DFT results

1. L10 FePd [P4/mmm], (110) surface: DFT (r2SCAN) work function Φ 4.50 eV
2. (112)-oriented Al4Fe3Rh surface [I4/mmm]: DFT (r2SCAN) work function Φ 4.51 eV
3. (100)-oriented Al19Co6 surface [C2/m], no spin: DFT (r2SCAN) work function Φ 4.06 eV
4. (11-20)-oriented MgMo3N6V surface [P6322]: DFT (PBEsol) work function Φ 3.93 eV
5. (112)-oriented B4MnW2 surface [Immm]: DFT (r2SCAN) work function Φ 4.76 eV
6. (100)-oriented As8CdPb surface [P-1]: r2SCAN+rVV10 work function Φ 4.82 eV
7. (10-2)-oriented Rh2Sb3Y3 surface [P21/m]: DFT (r2SCAN) work function Φ 3.24 eV
8. Sr2NiO4 [Fd-3m], (211) surface: DFT (r2SCAN) work function Φ 4.57 eV
9. (11-20)-oriented Co3Mn2 surface [R-3m]: DFT (r2SCAN) work function Φ 4.48 eV
10. Fe8Al [R-3], (01-12) surface: DFT (r2SCAN) work function Φ 4.18 eV
11. (10-10)-oriented N2TiW surface [P63/mmc]: DFT (r2SCAN) work function Φ 3.77 eV
12. LiCdBi [Pnma], (201) surface: r2SCAN+rVV10 work function Φ 3.76 eV